Relaxed structures from a DFT study of an N vacancy near the interface of pseudomorphic Al0.5Ga0.5N on GaN(0001)

They can include metastable forms and reference structures, such as a clean host or a free molecule. Learned potentials proposed many of the starting structures, and made any amorphous part.

A reaction's end (Al40Ga120HN159, charge +2), relaxed in r2SCAN:
320
Lattice="12.7344 0 0 0 11.0283 0 0 0 25.6158" pbc="T T T"
N 0 1.839 0.729
N 3.181 1.837 0.684
N 6.369 1.839 0.729
N 9.548 1.838 0.684
N 1.589 4.595 0.688
N 4.777 4.597 0.734
N 7.957 4.594 0.684
N 11.143 4.596 0.729
N 3.185 7.353 0.737
N 6.364 7.351 0.688
N 9.552 7.354 0.729
N 12.732 7.351 0.688
N 1.593 10.11 0.734
N 4.772 10.108 0.688
N 7.96 10.111 0.729
N 11.139 10.109 0.684
Ga 1.595 0.924 1.342
Ga 4.77 0.918 1.33
Ga 7.964 0.923 1.343
Ga 11.136 0.917 1.331
Ga 0.002 3.679 1.342
Ga 3.178 3.672 1.33
Ga 6.374 3.679 1.342
Ga 9.545 3.673 1.331
Ga 1.585 6.431 1.334
Ga 4.78 6.437 1.347
Ga 7.955 6.429 1.33
Ga 11.145 6.435 1.342
Ga 3.188 9.194 1.347
Ga 6.363 9.189 1.329
Ga 9.555 9.194 1.343
Ga 12.726 9.189 1.329
N 1.591 0.923 3.304
N 4.774 0.921 3.296
N 7.961 0.921 3.304
N 11.139 0.919 3.296
N 3.181 3.673 3.297
N 6.371 3.676 3.303
N 9.548 3.676 3.297
N 12.733 3.677 3.303
N 1.589 6.432 3.308
N 4.776 6.435 3.316
N 7.958 6.431 3.295
N 11.141 6.433 3.303
N 3.184 9.192 3.316
N 6.367 9.191 3.296
N 9.552 9.191 3.304
N 12.729 9.191 3.296
Ga 3.184 1.836 3.923
Ga 6.369 1.838 3.92
Ga 9.551 1.84 3.925
Ga 12.729 1.838 3.92
Ga 1.59 4.588 3.916
Ga 4.776 4.587 3.912
Ga 7.961 4.596 3.924
Ga 11.139 4.595 3.921
Ga 3.182 7.352 3.918
Ga 6.376 7.356 3.915
Ga 9.549 7.353 3.92
Ga 12.726 7.356 3.916
Ga 1.583 10.114 3.911
Ga 4.783 10.115 3.915
Ga 7.961 10.111 3.919
Ga 11.139 10.112 3.923
N 3.183 1.836 5.89
N 6.369 1.837 5.888
N 9.55 1.839 5.889
N 12.73 1.838 5.888
N 1.589 4.584 5.887
N 4.777 4.583 5.884
N 7.959 4.596 5.89
N 11.14 4.596 5.889
N 3.182 7.352 5.924
N 6.377 7.357 5.886
N 9.55 7.354 5.888
N 12.723 7.356 5.886
N 1.582 10.116 5.884
N 4.784 10.117 5.886
N 7.96 10.111 5.886
N 11.14 10.111 5.889
Ga 1.586 0.927 6.509
Ga 4.779 0.927 6.51
Ga 7.961 0.919 6.511
Ga 11.138 0.92 6.512
Ga 3.183 3.67 6.506
Ga 6.375 3.67 6.51
Ga 9.55 3.675 6.513
Ga 12.724 3.671 6.51
Ga 1.559 6.415 6.461
Ga 4.807 6.415 6.459
Ga 7.967 6.431 6.51
Ga 11.133 6.431 6.51
Ga 3.182 9.227 6.459
Ga 6.375 9.195 6.507
Ga 9.549 9.192 6.511
Ga 12.725 9.195 6.507
N 1.59 0.918 8.48
N 4.774 0.918 8.477
N 7.958 0.919 8.478
N 11.141 0.92 8.476
N -0.001 3.677 8.48
N 3.182 3.675 8.476
N 6.365 3.677 8.48
N 9.55 3.678 8.477
N 1.574 6.424 8.475
N 4.791 6.423 8.476
N 7.957 6.434 8.477
N 11.142 6.433 8.48
N 3.182 9.21 8.476
N 6.367 9.191 8.475
N 9.549 9.191 8.478
N 12.732 9.191 8.475
Ga 3.183 7.352 8.719
Ga 3.183 1.833 9.102
Ga 6.37 1.836 9.101
Ga 9.551 1.84 9.105
Ga 12.727 1.836 9.102
Ga 1.591 4.578 9.095
Ga 4.773 4.576 9.096
Ga 7.962 4.595 9.103
Ga 11.137 4.594 9.106
Ga 6.384 7.363 9.094
Ga 9.549 7.356 9.102
Ga 12.718 7.363 9.095
Ga 1.572 10.116 9.097
Ga 4.792 10.117 9.094
Ga 7.963 10.114 9.106
Ga 11.136 10.115 9.104
N 3.184 1.838 11.064
N 6.362 1.834 11.066
N 9.552 1.84 11.063
N 12.732 1.834 11.066
N 1.606 4.603 11.059
N 4.758 4.598 11.064
N 7.957 4.599 11.064
N 11.142 4.596 11.07
N 0.014 7.362 11.059
N 6.356 7.362 11.057
N 9.547 7.358 11.066
N 1.586 10.093 11.063
N 4.776 10.095 11.058
N 7.952 10.107 11.069
N 11.146 10.11 11.063
H 3.169 7.351 11.275
Ga 1.584 0.937 11.707
Ga 4.779 0.935 11.719
Ga 7.965 0.919 11.704
Ga 11.133 0.918 11.715
Ga 3.18 3.663 11.727
Ga 6.386 3.661 11.706
Ga 9.548 3.672 11.714
Ga 12.717 3.662 11.706
Ga 7.978 6.428 11.717
Ga 11.122 6.429 11.706
Ga 6.377 9.197 11.727
Ga 9.55 9.198 11.705
Ga 12.716 9.197 11.727
Ga 4.92 6.349 11.766
Ga 1.449 6.352 11.777
Ga 3.182 9.35 11.765
N 0.034 3.696 13.649
N 6.394 3.696 13.65
N 11.176 6.454 13.649
N 1.623 0.932 13.651
N 4.742 0.896 13.674
N 7.989 0.939 13.651
N 11.111 0.903 13.675
N 3.151 3.655 13.679
N 9.518 3.661 13.675
N 1.563 6.416 13.68
N 7.923 6.418 13.673
N 4.801 6.453 13.656
N 3.214 9.203 13.656
N 6.335 9.172 13.679
N 9.581 9.21 13.652
N 12.701 9.173 13.679
Al 3.183 1.831 14.274
Ga 6.372 1.837 14.286
Al 9.55 1.841 14.268
Ga 12.73 1.838 14.286
Al 1.591 4.576 14.285
Ga 4.775 4.575 14.3
Al 7.96 4.595 14.27
Ga 11.14 4.595 14.284
Ga 3.184 7.352 14.299
Al 6.38 7.363 14.284
Ga 9.551 7.358 14.285
Al 12.717 7.363 14.285
Ga 1.573 10.117 14.301
Al 4.79 10.114 14.284
Ga 7.966 10.116 14.286
Al 11.135 10.115 14.272
N 3.149 1.819 16.159
N 9.516 1.819 16.156
N 0.03 1.856 16.232
N 6.394 1.856 16.232
N 1.558 4.577 16.162
N 4.803 4.614 16.236
N 7.923 4.577 16.156
N 11.172 4.613 16.231
N 6.331 7.332 16.16
N 12.702 7.332 16.162
N 3.212 7.369 16.23
N 9.579 7.369 16.232
N 1.621 10.125 16.236
N 4.739 10.088 16.161
N 7.986 10.126 16.233
N 11.109 10.09 16.158
Al 1.595 0.924 16.814
Ga 4.766 0.916 16.82
Al 7.963 0.923 16.809
Ga 11.131 0.915 16.815
Al 0.001 3.678 16.812
Ga 3.173 3.668 16.823
Al 6.374 3.678 16.812
Ga 9.541 3.67 16.814
Ga 1.58 6.427 16.825
Al 4.781 6.436 16.818
Ga 7.951 6.426 16.818
Al 11.144 6.434 16.812
Al 3.188 9.195 16.818
Ga 6.36 9.187 16.821
Al 9.554 9.193 16.81
Ga 12.721 9.187 16.822
N 1.626 0.939 18.698
N 7.992 0.94 18.695
N 0.034 3.697 18.697
N 6.4 3.697 18.697
N 4.808 6.454 18.699
N 11.176 6.454 18.697
N 3.217 9.209 18.699
N 9.584 9.21 18.696
N 4.742 0.9 18.767
N 11.11 0.901 18.765
N 3.15 3.657 18.768
N 9.517 3.658 18.764
N 1.559 6.415 18.768
N 7.925 6.415 18.766
N 6.333 9.171 18.767
N 12.701 9.172 18.768
Ga 0.006 1.843 19.346
Al 3.177 1.834 19.346
Ga 6.375 1.843 19.346
Al 9.545 1.836 19.341
Al 1.585 4.591 19.346
Ga 4.783 4.599 19.348
Al 7.953 4.592 19.343
Ga 11.148 4.599 19.345
Al 6.362 7.349 19.345
Al 12.727 7.349 19.346
Ga 9.557 7.357 19.346
Ga 1.598 10.114 19.349
Al 4.77 10.106 19.346
Ga 7.966 10.115 19.345
Al 11.136 10.107 19.343
Ga 3.19 7.357 19.351
N 3.147 1.818 21.232
N 9.514 1.818 21.229
N 1.556 4.575 21.232
N 7.922 4.575 21.23
N 6.33 7.332 21.232
N 12.698 7.332 21.232
N 4.739 10.088 21.232
N 11.106 10.089 21.23
N 0.03 1.856 21.3
N 6.397 1.856 21.3
N 4.805 4.614 21.302
N 11.173 4.613 21.3
N 3.214 7.37 21.303
N 9.581 7.37 21.3
N 1.622 10.127 21.302
N 7.989 10.127 21.3
Al 1.595 0.922 21.874
Ga 4.766 0.914 21.873
Al 7.963 0.922 21.872
Ga 11.132 0.914 21.871
Al 0.003 3.679 21.873
Ga 3.173 3.671 21.874
Al 6.371 3.679 21.873
Ga 9.54 3.671 21.871
Ga 1.581 6.428 21.875
Al 4.779 6.436 21.875
Ga 7.949 6.428 21.872
Al 11.146 6.436 21.873
Al 3.187 9.193 21.876
Ga 6.357 9.185 21.873
Al 9.554 9.193 21.872
Ga 12.724 9.185 21.873
N 1.627 0.94 23.767
N 4.74 0.899 23.829
N 7.994 0.94 23.764
N 11.107 0.9 23.827
N 0.035 3.697 23.766
N 3.148 3.657 23.831
N 6.402 3.697 23.766
N 9.516 3.657 23.827
N 1.557 6.414 23.831
N 7.924 6.414 23.829
N 4.81 6.454 23.768
N 11.178 6.454 23.766
N 3.218 9.211 23.768
N 6.332 9.171 23.83
N 9.586 9.211 23.765
N 12.7 9.171 23.83
Ga 0.003 1.841 24.391
Al 3.18 1.836 24.4
Ga 6.372 1.841 24.391
Al 9.547 1.837 24.399
Al 1.588 4.594 24.402
Ga 4.78 4.598 24.394
Al 7.956 4.594 24.399
Ga 11.146 4.598 24.391
Ga 3.188 7.355 24.395
Al 6.364 7.351 24.402
Ga 9.555 7.356 24.391
Al 12.73 7.351 24.402
Ga 1.596 10.112 24.394
Al 4.772 10.108 24.402
Ga 7.964 10.113 24.391
Al 11.138 10.108 24.399

A reaction's end (Al40Ga120HN159, charge +2), relaxed in r2SCAN:
320
Lattice="12.7344 0 0 0 11.0283 0 0 0 25.6158" pbc="T T T"
N 0.001 1.841 0.732
N 3.181 1.839 0.689
N 6.368 1.841 0.732
N 9.549 1.839 0.683
N 1.59 4.596 0.689
N 4.776 4.598 0.734
N 7.957 4.595 0.685
N 11.144 4.597 0.73
N 3.185 7.356 0.74
N 6.364 7.352 0.689
N 9.552 7.354 0.73
N 12.733 7.352 0.689
N 1.594 10.111 0.739
N 4.772 10.109 0.693
N 7.96 10.111 0.731
N 11.141 10.109 0.686
Ga 1.595 0.925 1.343
Ga 4.771 0.92 1.331
Ga 7.965 0.924 1.341
Ga 11.136 0.918 1.329
Ga 0.003 3.681 1.343
Ga 3.178 3.675 1.332
Ga 6.373 3.681 1.343
Ga 9.545 3.674 1.33
Ga 1.585 6.431 1.333
Ga 4.781 6.437 1.346
Ga 7.955 6.43 1.33
Ga 11.146 6.436 1.343
Ga 3.188 9.195 1.349
Ga 6.364 9.188 1.331
Ga 9.555 9.193 1.341
Ga 12.726 9.188 1.331
N 1.591 0.923 3.31
N 4.774 0.922 3.302
N 7.961 0.923 3.302
N 11.139 0.92 3.295
N 0.001 3.68 3.306
N 3.181 3.677 3.301
N 6.369 3.68 3.306
N 9.548 3.677 3.296
N 1.59 6.433 3.308
N 4.776 6.435 3.315
N 7.957 6.433 3.297
N 11.143 6.435 3.305
N 3.185 9.194 3.328
N 6.367 9.19 3.303
N 9.552 9.191 3.302
N 12.73 9.19 3.303
Ga 3.184 1.842 3.922
Ga 6.372 1.842 3.918
Ga 9.551 1.842 3.924
Ga 12.727 1.842 3.919
Ga 1.59 4.593 3.926
Ga 4.776 4.592 3.921
Ga 7.962 4.597 3.924
Ga 11.139 4.596 3.921
Ga 3.182 7.346 3.915
Ga 6.373 7.351 3.923
Ga 9.549 7.353 3.92
Ga 12.73 7.351 3.923
Ga 1.579 10.116 3.91
Ga 4.787 10.118 3.913
Ga 7.964 10.114 3.916
Ga 11.137 10.114 3.92
N 3.183 1.841 5.891
N 6.371 1.841 5.886
N 9.55 1.84 5.888
N 12.729 1.841 5.886
N 1.592 4.597 5.896
N 4.774 4.596 5.893
N 7.96 4.596 5.889
N 11.14 4.596 5.887
N 6.369 7.35 5.893
N 12.732 7.35 5.894
N 3.183 7.359 5.925
N 9.55 7.353 5.887
N 1.584 10.114 5.91
N 4.783 10.115 5.911
N 7.962 10.113 5.882
N 11.139 10.114 5.885
Ga 3.184 9.208 6.383
Ga 1.585 0.94 6.505
Ga 4.781 0.941 6.504
Ga 7.962 0.921 6.512
Ga 11.137 0.922 6.513
Ga 3.183 3.678 6.515
Ga 6.374 3.678 6.51
Ga 9.55 3.675 6.514
Ga 12.725 3.678 6.511
Ga 1.577 6.427 6.506
Ga 4.789 6.426 6.504
Ga 7.966 6.429 6.514
Ga 11.134 6.428 6.514
Ga 6.39 9.184 6.499
Ga 9.55 9.189 6.508
Ga 12.711 9.184 6.501
N 1.582 0.934 8.472
N 4.782 0.937 8.469
N 7.959 0.916 8.478
N 11.139 0.916 8.476
N 3.182 3.668 8.479
N 6.373 3.678 8.477
N 9.55 3.675 8.476
N 12.726 3.677 8.477
N 1.577 6.415 8.492
N 4.789 6.415 8.492
N 7.96 6.43 8.477
N 11.139 6.429 8.48
N 6.405 9.174 8.463
N 9.549 9.181 8.473
N 12.695 9.174 8.464
N 3.18 9.157 8.617
Ga 3.183 1.836 9.116
Ga 9.551 1.842 9.111
Ga 6.387 1.854 9.113
Ga 12.71 1.852 9.113
Ga 1.583 4.564 9.11
Ga 4.782 4.563 9.112
Ga 7.966 4.595 9.111
Ga 11.133 4.593 9.114
Ga 3.183 7.23 9.078
Ga 6.386 7.345 9.113
Ga 9.549 7.348 9.113
Ga 12.715 7.346 9.114
Ga 7.988 10.113 9.114
Ga 11.112 10.113 9.112
Ga 1.436 10.172 9.094
Ga 4.934 10.178 9.09
H 3.196 9.352 9.626
N 4.767 10.089 11.046
N 0.002 1.832 11.07
N 3.184 1.832 11.065
N 6.357 1.834 11.07
N 9.551 1.838 11.065
N 1.603 4.602 11.065
N 4.759 4.6 11.069
N 7.956 4.595 11.066
N 11.141 4.591 11.072
N 0.018 7.354 11.065
N 6.349 7.354 11.064
N 9.546 7.35 11.072
N 1.594 10.086 11.054
N 7.952 10.106 11.07
N 11.145 10.108 11.065
Ga 1.591 0.926 11.714
Ga 4.771 0.924 11.725
Ga 7.962 0.92 11.709
Ga 11.135 0.918 11.72
Ga 3.18 3.666 11.725
Ga 6.374 3.675 11.712
Ga 9.547 3.671 11.719
Ga 12.726 3.674 11.713
Ga 1.572 6.416 11.724
Ga 4.786 6.42 11.71
Ga 7.96 6.423 11.722
Ga 11.136 6.425 11.712
Ga 6.375 9.185 11.727
Ga 9.55 9.189 11.712
Ga 12.718 9.186 11.728
Ga 3.182 9.215 11.771
N 4.793 6.456 13.639
N 1.623 0.93 13.653
N 4.742 0.894 13.675
N 7.988 0.937 13.654
N 11.111 0.901 13.677
N 0.033 3.694 13.653
N 3.151 3.652 13.677
N 6.394 3.695 13.653
N 9.518 3.659 13.677
N 1.57 6.419 13.665
N 7.923 6.415 13.676
N 11.175 6.451 13.653
N 3.213 9.2 13.667
N 6.333 9.172 13.676
N 9.58 9.208 13.655
N 12.702 9.172 13.677
Al 3.182 1.832 14.275
Ga 6.37 1.838 14.286
Al 9.549 1.839 14.271
Ga 12.731 1.838 14.286
Al 1.592 4.585 14.272
Ga 4.773 4.586 14.285
Al 7.958 4.594 14.271
Ga 11.14 4.594 14.286
Ga 3.183 7.343 14.306
Al 6.37 7.355 14.27
Ga 9.55 7.353 14.285
Al 12.727 7.355 14.272
Ga 1.575 10.115 14.299
Al 4.788 10.113 14.283
Ga 7.963 10.113 14.287
Al 11.136 10.112 14.273
N 3.149 1.818 16.159
N 9.516 1.818 16.158
N 0.03 1.854 16.233
N 6.394 1.855 16.233
N 1.558 4.578 16.155
N 4.802 4.615 16.23
N 7.924 4.575 16.158
N 11.171 4.611 16.233
N 6.328 7.331 16.154
N 12.703 7.331 16.156
N 3.212 7.368 16.239
N 9.579 7.368 16.233
N 1.621 10.125 16.237
N 4.739 10.088 16.162
N 7.986 10.125 16.234
N 11.109 10.089 16.159
Al 1.595 0.923 16.814
Ga 4.766 0.915 16.819
Al 7.962 0.922 16.81
Ga 11.132 0.914 16.816
Al 0.003 3.678 16.809
Ga 3.173 3.671 16.816
Al 6.371 3.679 16.809
Ga 9.541 3.67 16.814
Ga 1.579 6.426 16.822
Al 4.781 6.434 16.816
Ga 7.949 6.427 16.814
Al 11.145 6.434 16.809
Al 3.187 9.194 16.818
Ga 6.359 9.183 16.818
Al 9.554 9.192 16.81
Ga 12.722 9.183 16.819
N 1.626 0.939 18.699
N 7.992 0.939 18.697
N 0.035 3.696 18.696
N 6.399 3.696 18.696
N 4.809 6.453 18.7
N 11.177 6.454 18.696
N 3.217 9.21 18.701
N 9.584 9.21 18.697
N 4.742 0.9 18.768
N 11.11 0.9 18.767
N 3.15 3.658 18.766
N 9.517 3.658 18.766
N 1.559 6.414 18.769
N 7.925 6.415 18.765
N 6.333 9.171 18.767
N 12.701 9.171 18.768
Ga 0.006 1.843 19.345
Al 3.178 1.835 19.344
Ga 6.374 1.843 19.345
Al 9.545 1.835 19.341
Al 1.586 4.591 19.344
Ga 4.782 4.599 19.346
Al 7.953 4.592 19.341
Ga 11.149 4.6 19.343
Al 6.362 7.349 19.345
Al 12.727 7.349 19.345
Ga 3.19 7.356 19.349
Ga 9.557 7.357 19.343
Ga 1.598 10.114 19.348
Al 4.77 10.106 19.345
Ga 7.966 10.114 19.344
Al 11.136 10.107 19.343
N 3.147 1.818 21.233
N 9.514 1.818 21.23
N 1.556 4.575 21.233
N 7.922 4.575 21.23
N 6.33 7.332 21.233
N 12.698 7.332 21.233
N 4.739 10.089 21.233
N 11.107 10.089 21.231
N 0.031 1.857 21.302
N 6.397 1.857 21.301
N 4.805 4.614 21.302
N 11.173 4.614 21.3
N 3.214 7.371 21.304
N 9.581 7.37 21.3
N 1.622 10.127 21.304
N 7.989 10.127 21.301
Al 1.595 0.922 21.874
Ga 4.766 0.914 21.872
Al 7.962 0.922 21.871
Ga 11.132 0.914 21.87
Al 0.003 3.679 21.872
Ga 3.174 3.671 21.873
Al 6.371 3.679 21.872
Ga 9.541 3.671 21.869
Ga 1.582 6.428 21.873
Al 4.779 6.436 21.874
Ga 7.949 6.428 21.87
Al 11.146 6.436 21.872
Al 3.187 9.193 21.875
Ga 6.357 9.185 21.872
Al 9.554 9.193 21.871
Ga 12.724 9.185 21.873
N 1.627 0.94 23.769
N 4.74 0.899 23.832
N 7.994 0.941 23.766
N 11.108 0.9 23.829
N 0.035 3.698 23.767
N 3.149 3.657 23.832
N 6.402 3.698 23.767
N 9.516 3.658 23.828
N 1.558 6.415 23.833
N 7.923 6.415 23.829
N 4.81 6.455 23.77
N 11.178 6.455 23.767
N 3.219 9.212 23.771
N 6.332 9.171 23.832
N 9.586 9.212 23.766
N 12.7 9.171 23.832
Ga 0.004 1.842 24.391
Al 3.18 1.837 24.401
Ga 6.372 1.842 24.391
Al 9.547 1.838 24.398
Al 1.588 4.594 24.401
Ga 4.78 4.599 24.392
Al 7.956 4.594 24.399
Ga 11.146 4.599 24.39
Ga 3.188 7.356 24.395
Al 6.364 7.351 24.401
Ga 9.555 7.356 24.39
Al 12.731 7.351 24.401
Ga 1.596 10.113 24.394
Al 4.772 10.108 24.403
Ga 7.963 10.113 24.39
Al 11.139 10.109 24.399

A reaction's end (Al40Ga120HN159, charge +2), relaxed in HSE06:
320
Lattice="12.7344 0 0 0 11.0283 0 0 0 25.6158" pbc="T T T"
N 0.001 1.839 0.728
N 3.181 1.837 0.684
N 6.369 1.839 0.728
N 9.548 1.837 0.683
N 1.589 4.595 0.688
N 4.777 4.597 0.732
N 7.957 4.594 0.683
N 11.143 4.596 0.728
N 3.185 7.354 0.735
N 6.364 7.351 0.687
N 9.552 7.354 0.727
N 12.732 7.351 0.687
N 1.594 10.111 0.732
N 4.772 10.108 0.687
N 7.961 10.111 0.727
N 11.139 10.109 0.683
Ga 1.595 0.924 1.339
Ga 4.771 0.918 1.325
Ga 7.964 0.922 1.341
Ga 11.136 0.917 1.327
Ga 0.002 3.678 1.339
Ga 3.178 3.672 1.325
Ga 6.374 3.678 1.339
Ga 9.545 3.673 1.327
Ga 1.586 6.431 1.33
Ga 4.78 6.436 1.344
Ga 7.955 6.429 1.325
Ga 11.145 6.435 1.339
Ga 3.188 9.194 1.344
Ga 6.364 9.189 1.325
Ga 9.555 9.193 1.34
Ga 12.726 9.189 1.325
N 1.592 0.923 3.302
N 4.774 0.921 3.294
N 7.961 0.921 3.302
N 11.139 0.919 3.294
N 3.181 3.673 3.294
N 6.371 3.676 3.302
N 9.548 3.675 3.295
N 12.733 3.676 3.302
N 1.589 6.433 3.307
N 4.776 6.435 3.315
N 7.958 6.431 3.293
N 11.141 6.433 3.301
N 3.184 9.191 3.315
N 6.367 9.191 3.293
N 9.552 9.191 3.302
N 12.729 9.191 3.293
Ga 3.184 1.837 3.92
Ga 6.369 1.838 3.917
Ga 9.551 1.84 3.922
Ga 12.729 1.838 3.917
Ga 1.59 4.588 3.913
Ga 4.776 4.586 3.909
Ga 7.961 4.596 3.921
Ga 11.139 4.594 3.918
Ga 3.182 7.352 3.917
Ga 6.376 7.356 3.912
Ga 9.549 7.353 3.917
Ga 12.726 7.356 3.913
Ga 1.583 10.114 3.909
Ga 4.783 10.115 3.912
Ga 7.961 10.111 3.917
Ga 11.139 10.112 3.921
N 3.183 1.836 5.89
N 6.369 1.838 5.887
N 9.55 1.839 5.888
N 12.73 1.838 5.887
N 1.589 4.584 5.885
N 4.777 4.583 5.883
N 7.959 4.596 5.89
N 11.141 4.596 5.888
N 3.183 7.352 5.928
N 6.378 7.357 5.884
N 9.55 7.354 5.887
N 12.723 7.357 5.885
N 1.581 10.117 5.883
N 4.784 10.117 5.884
N 7.96 10.11 5.886
N 11.14 10.111 5.888
Ga 1.586 0.927 6.508
Ga 4.779 0.928 6.508
Ga 7.962 0.919 6.51
Ga 11.138 0.919 6.51
Ga 3.183 3.671 6.505
Ga 6.375 3.67 6.508
Ga 9.55 3.675 6.511
Ga 12.724 3.67 6.509
Ga 1.557 6.414 6.458
Ga 4.809 6.414 6.457
Ga 7.967 6.431 6.509
Ga 11.133 6.431 6.509
Ga 3.182 9.23 6.456
Ga 6.374 9.195 6.505
Ga 9.549 9.192 6.509
Ga 12.726 9.195 6.505
N 1.591 0.918 8.48
N 4.774 0.918 8.478
N 7.958 0.919 8.478
N 11.141 0.92 8.476
N -0.001 3.677 8.481
N 3.182 3.675 8.476
N 6.365 3.677 8.48
N 9.55 3.678 8.477
N 1.575 6.424 8.473
N 4.791 6.423 8.475
N 7.957 6.434 8.478
N 11.143 6.434 8.481
N 3.182 9.21 8.475
N 6.367 9.191 8.475
N 9.549 9.191 8.478
N 12.733 9.191 8.476
Ga 3.183 7.353 8.705
Ga 3.184 1.834 9.102
Ga 6.371 1.836 9.101
Ga 9.551 1.84 9.104
Ga 12.726 1.836 9.101
Ga 1.591 4.579 9.095
Ga 4.774 4.577 9.096
Ga 7.962 4.595 9.103
Ga 11.137 4.594 9.106
Ga 6.383 7.363 9.094
Ga 9.549 7.356 9.101
Ga 12.719 7.363 9.094
Ga 1.573 10.116 9.096
Ga 4.792 10.117 9.094
Ga 7.963 10.113 9.106
Ga 11.136 10.115 9.103
N 3.184 1.838 11.066
N 6.363 1.834 11.067
N 9.552 1.84 11.065
N 12.731 1.833 11.067
N 1.606 4.602 11.061
N 4.759 4.598 11.066
N 7.957 4.6 11.066
N 11.142 4.597 11.071
N 0.014 7.362 11.061
N 6.356 7.362 11.06
N 9.547 7.358 11.067
N 1.587 10.093 11.066
N 4.776 10.096 11.06
N 7.951 10.107 11.07
N 11.147 10.109 11.065
H 3.175 7.351 11.272
Ga 1.584 0.939 11.707
Ga 4.78 0.937 11.719
Ga 7.966 0.919 11.704
Ga 11.133 0.917 11.716
Ga 3.18 3.663 11.729
Ga 6.387 3.66 11.706
Ga 9.547 3.671 11.715
Ga 12.716 3.66 11.706
Ga 7.978 6.428 11.717
Ga 11.121 6.43 11.706
Ga 6.377 9.197 11.729
Ga 9.551 9.198 11.705
Ga 12.717 9.196 11.728
Ga 1.438 6.345 11.784
Ga 4.928 6.346 11.771
Ga 3.183 9.361 11.77
N 1.622 0.932 13.652
N 4.743 0.896 13.676
N 7.988 0.938 13.653
N 11.112 0.903 13.677
N 0.033 3.695 13.651
N 3.152 3.656 13.681
N 6.392 3.696 13.651
N 9.519 3.662 13.676
N 1.563 6.416 13.684
N 7.924 6.418 13.675
N 4.801 6.452 13.659
N 11.175 6.453 13.651
N 3.213 9.203 13.659
N 6.336 9.173 13.681
N 9.58 9.209 13.654
N 12.703 9.173 13.681
Al 3.181 1.83 14.276
Ga 6.373 1.838 14.288
Al 9.548 1.84 14.27
Ga 12.731 1.838 14.288
Al 1.59 4.574 14.289
Ga 4.776 4.575 14.305
Al 7.958 4.594 14.271
Ga 11.141 4.596 14.287
Ga 3.185 7.353 14.301
Al 6.379 7.362 14.287
Ga 9.552 7.358 14.288
Al 12.715 7.362 14.288
Ga 1.574 10.118 14.305
Al 4.79 10.114 14.287
Ga 7.967 10.117 14.289
Al 11.134 10.114 14.274
N 3.15 1.819 16.161
N 9.517 1.82 16.158
N 0.029 1.855 16.234
N 6.393 1.855 16.234
N 1.559 4.577 16.165
N 4.802 4.613 16.239
N 7.924 4.577 16.158
N 11.171 4.612 16.233
N 6.332 7.333 16.164
N 12.702 7.333 16.165
N 3.211 7.369 16.232
N 9.578 7.368 16.234
N 1.62 10.125 16.24
N 4.74 10.089 16.164
N 7.986 10.126 16.235
N 11.11 10.09 16.16
Al 1.596 0.925 16.816
Ga 4.765 0.916 16.821
Al 7.965 0.923 16.811
Ga 11.13 0.914 16.817
Al 0.001 3.678 16.814
Ga 3.172 3.667 16.825
Al 6.375 3.679 16.814
Ga 9.54 3.67 16.815
Ga 1.579 6.426 16.826
Al 4.782 6.436 16.819
Ga 7.95 6.425 16.819
Al 11.144 6.434 16.814
Al 3.188 9.195 16.82
Ga 6.359 9.186 16.823
Al 9.555 9.194 16.812
Ga 12.719 9.186 16.824
N 1.625 0.939 18.7
N 7.991 0.939 18.697
N 0.033 3.696 18.699
N 6.4 3.696 18.699
N 4.807 6.453 18.701
N 11.175 6.453 18.699
N 3.216 9.209 18.701
N 9.584 9.21 18.698
N 4.742 0.9 18.768
N 11.11 0.901 18.766
N 3.151 3.657 18.77
N 9.518 3.659 18.765
N 1.56 6.415 18.77
N 7.926 6.415 18.767
N 6.334 9.172 18.769
N 12.702 9.172 18.77
Ga 0.006 1.843 19.346
Al 3.176 1.834 19.347
Ga 6.375 1.843 19.346
Al 9.543 1.835 19.342
Al 1.584 4.591 19.347
Ga 4.784 4.6 19.349
Al 7.952 4.592 19.344
Ga 11.149 4.6 19.346
Al 6.361 7.349 19.346
Al 12.726 7.349 19.346
Ga 9.558 7.358 19.346
Ga 1.599 10.115 19.349
Al 4.769 10.106 19.346
Ga 7.967 10.115 19.346
Al 11.134 10.107 19.344
Ga 3.191 7.357 19.352
N 3.148 1.818 21.233
N 9.515 1.818 21.23
N 1.556 4.575 21.233
N 7.923 4.575 21.231
N 6.331 7.332 21.233
N 12.699 7.332 21.233
N 4.739 10.089 21.233
N 11.107 10.089 21.231
N 0.03 1.856 21.301
N 6.396 1.856 21.3
N 4.805 4.613 21.302
N 11.172 4.613 21.3
N 3.213 7.37 21.304
N 9.58 7.37 21.3
N 1.621 10.127 21.302
N 7.988 10.127 21.3
Al 1.596 0.922 21.873
Ga 4.765 0.913 21.872
Al 7.964 0.923 21.871
Ga 11.131 0.914 21.87
Al 0.004 3.68 21.873
Ga 3.172 3.671 21.873
Al 6.372 3.68 21.873
Ga 9.54 3.67 21.87
Ga 1.58 6.427 21.874
Al 4.78 6.437 21.875
Ga 7.948 6.427 21.871
Al 11.147 6.436 21.872
Al 3.188 9.194 21.875
Ga 6.356 9.185 21.872
Al 9.555 9.194 21.872
Ga 12.723 9.185 21.872
N 1.626 0.939 23.767
N 4.741 0.899 23.828
N 7.993 0.94 23.764
N 11.108 0.9 23.826
N 0.035 3.697 23.766
N 3.149 3.657 23.83
N 6.401 3.697 23.766
N 9.516 3.657 23.826
N 1.558 6.414 23.831
N 7.924 6.414 23.828
N 4.809 6.454 23.768
N 11.177 6.454 23.766
N 3.218 9.21 23.769
N 6.332 9.171 23.829
N 9.585 9.211 23.765
N 12.7 9.171 23.829
Ga 0.004 1.841 24.389
Al 3.179 1.836 24.399
Ga 6.373 1.841 24.389
Al 9.546 1.837 24.398
Al 1.587 4.594 24.401
Ga 4.78 4.599 24.392
Al 7.955 4.593 24.398
Ga 11.146 4.598 24.389
Ga 3.188 7.356 24.393
Al 6.363 7.35 24.4
Ga 9.555 7.356 24.389
Al 12.73 7.35 24.4
Ga 1.596 10.113 24.391
Al 4.771 10.107 24.401
Ga 7.964 10.113 24.389
Al 11.138 10.108 24.398
